{"compound": "NbTiN", "space_group": "P4/nmm", "system": "on the lattice of NbCrN", "method": "BEEF-vdW", "N(E) within ~0.2 eV of EF [states/eV per atom]": 0.820}